SiCl₄/GaN(101̄0)-(NH₂,H) with one NH₂ on every top Ga and one H on every top N, coverage 1.01 per nm², reacted: split into SiNH2Cl3 (with NH2 from the surface, unbound) and Cl (on Ga), 1 Si-Cl bond opened by HSE06-D3//r2SCAN+rVV10 (remark: not checked against measurements; other products may be lower) => adsorption energy of the reacted state relative to the gas-phase molecule (negative if exothermic) -1.66 eV
ilmenite CdHfO₃, sp. gr. R3̄, zero applied stress by r2SCAN+rVV10 (remark: not checked against measurements; the ilmenite-type cell's phonons weren't tested) => mean bond distance around Cd 2.310 Å, effective number of nearest neighbors around Cd 5.6, mean bond distance around Hf 2.083 Å, effective number of nearest neighbors around Hf 5.9
α-MoSi₂, single-crystalline, (101) top surface, I ∥ [010], specularity parameter p = 0 at all surfaces by r2SCAN + a Boltzmann size-effect model (remark: not checked against measurements; its bulk resistivity comes from a calculation that missed its lab check) => electrical resistivity as a 5 nm thin film at 295 K 73.9 uOhm cm, electrical resistivity as a 10 nm thin film at 295 K 48.9 uOhm cm, electrical resistivity as a 20 nm thin film at 295 K 34.5 uOhm cm
gas-phase dissociative ionization e⁻ + SnMe3(NC4H8) → SnMe2(NC4H8)⁺ + CH3 + 2 e⁻, ligand: pyrrolidino by PBE0-D3(BJ)//ωB97X-D3(BJ) (remark: not checked against measurements) => 0 K thermochemical limit for the reaction 8.61 eV
ZrSiO4 (I41/amd), Gd on Si's site by r2SCAN meta-GGA => gadolinium Bader net charge at a total defect charge of +3 2.10 e, gadolinium Bader net charge at a total defect charge of +2 2.12 e, gadolinium Bader net charge at a total defect charge of -1 2.13 e
alpha-quartz SiO₂ (P3₂21, #154), complex of a sulfur-for-oxygen substitution and a magnesium-for-silicon substitution, charge +2, atom: S with 2 O at 1.60 to 1.61 Å and 1 Si at 2.45 Å, part of the defect by r2SCAN ΔSCF (remark: such values missed their lab check, which had only other elements) => S 2p core-level binding energy shift relative to substitutional S on the O site in charge state 0 6.42 eV, S 2p BE shift due to initial-state effects, relative to the S-on-O defect at q = 0 6.50 eV, final-state component of the S 2p CLS (vs. S_O with q = 0) -0.08 eV
(2×1)-reconstructed Ge(100) surface with each dimer atom capped by a single H, etch step (*Ge)2(*GeH)GeH + HF(g) → (*Ge)2GeHF + *GeH2 (HF breaking the Ge-Ge dimer bond), 1.28 nm² surface cell by transition-state theory on RPBE//r2SCAN+rVV10 (remark: r2SCAN+rVV10 missed its lab check on barriers) => decadic logarithm of the barrier-crossing frequency per vacant site in s⁻¹ from the gas at 1 Torr and 25 °C -18.7, decadic logarithm of the barrier-crossing frequency per vacant site in s⁻¹ from the gas at 1 Torr and 250 °C -9.2, decadic logarithm of the barrier-crossing frequency per vacant site in s⁻¹ from the gas at 1 Torr and 600 °C -4.0
amorphous In-Ga-Zn-O (In:Ga:Zn = 1:2:1), Zn atom (bonded to 5 O; 3.62 Å from the defect) at an O vacancy holding one H (charge -1; as H on metal; the missing O was bonded to 1 In, 2 Ga and 1 Zn; nearest metals Ga at 1.8 Å, In at 2.0 Å, In at 2.2 Å, Zn at 2.5 Å and In at 3.2 Å) by HSE06 on r2SCAN geometries (remark: such values missed their lab check; a learned potential made the glass; the structure isn't a minimum in HSE06; metals trap two of the electrons, and in HSE06 such forms are almost never as stable as charge +1) => ⁶⁷Zn quadrupole coupling constant (C_Q) 18.9 MHz